Pt$_3$S$_4$ [C2/m, #12] by r²SCAN+rVV10 => calculated density 9.899 g/cc, mean NN distance 2.389 angstrom, unit-cell parameter a 6.416 angstrom, unit-cell parameter b 3.474 angstrom, length of lattice vector c 11.04 angstrom, lattice parameter β (conventional cell) 103.4 degrees
EuCu$_2$Al$_3$ [P6/mmm, #191] by PBEsol => calculated density 5.902 g/cc, mean NN distance 2.643 angstrom, unit-cell parameter a 5.374 angstrom, length of lattice vector c 4.050 angstrom, ⟨d⟩ from the Eu site to its 18 NNs 3.277 angstrom
Sn3SSeTe [C2/m], C2-ordered, unlike-pair fraction 57% by r2SCAN (remark: doubtful: the cell's symmetry or starting geometry may have kept it from a lower structure) => calculated density 5.864 g/cc, mean NN distance 2.903 angstrom, unit-cell parameter a 7.440 angstrom, unit-cell parameter b 12.90 angstrom, length of lattice vector c 7.462 angstrom, lattice parameter β (conventional cell) 109.9 degrees
Tl$_4$WO$_5$ [I4, #79] by HSE06 => calculated density 9.620 g/cc, mean NN distance 2.101 angstrom, unit-cell parameter a 9.604 angstrom, length of lattice vector c 4.047 angstrom, ⟨d⟩ from the Tl site to its 5 NNs 2.818 angstrom
Sr2ZrHfO6 [C2/m] by r2SCAN => calculated density 6.508 g/cc, mean NN distance 2.167 angstrom, unit-cell parameter a 10.02 angstrom, unit-cell parameter b 5.808 angstrom, length of lattice vector c 5.826 angstrom, lattice parameter β (conventional cell) 125.5 degrees
Ag$_5$Ga$_4$ [I4/mmm, #139] by PBEsol => calculated density 9.116 g/cc, mean NN distance 2.822 angstrom, unit-cell parameter a 8.742 angstrom, length of lattice vector c 3.900 angstrom, ⟨d⟩ from the Ga site to its 12 NNs 2.857 angstrom
Zn$_4$Mg$_3$Se$_3$Te$_4$ [R3m, #160] by r2SCAN => calculated density 4.599 g/cc, mean NN distance 2.589 angstrom, unit-cell parameter a 4.273 angstrom, length of lattice vector c 74.11 angstrom, ⟨d⟩ from the Mg site to its 4 NNs 2.696 angstrom
Zr2CdAl [P4/mmm] by PBEsol => calculated density 6.795 g/cc, mean NN distance 2.945 angstrom, unit-cell parameter a 2.997 angstrom, length of lattice vector c 8.758 angstrom, ⟨d⟩ from the Cd site to its 12 NNs 3.113 angstrom
Au$_2$SiTe$_3$ [Cm, #8] by PBEsol => calculated density 7.610 g/cc, mean NN distance 2.609 angstrom, unit-cell parameter a 7.859 angstrom, unit-cell parameter b 12.83 angstrom, length of lattice vector c 7.506 angstrom, lattice parameter β (conventional cell) 111.9 degrees
Ba$_2$FePtO$_6$ [Fm$\bar{3}$m, #225], biaxially strained by +1.6% in the (110) plane by r2SCAN => calculated density 7.755 g/cc, mean NN distance 2.177 angstrom, shortest bond length from O to its first coordination sphere 2.016 angstrom, distance from O to its farthest first-shell neighbor 2.065 angstrom, ε$_⊥$ (normal to the (110) plane) -1.151 %
PtNb$_2$S$_6$ [C2/m, #12] by r²SCAN+D3(BJ) => calculated density 5.431 g/cc, mean NN distance 2.416 angstrom, unit-cell parameter a 12.78 angstrom, unit-cell parameter b 3.435 angstrom, length of lattice vector c 8.280 angstrom, lattice parameter β (conventional cell) 105.3 degrees
NbIr$_2$Co [Amm2, #38] by r2SCAN => calculated density 15.95 g/cc, mean NN distance 2.648 angstrom, unit-cell parameter a 4.347 angstrom, unit-cell parameter b 5.463 angstrom, length of lattice vector c 9.406 angstrom, ⟨d⟩ from the Nb site to its 12 NNs 2.715 angstrom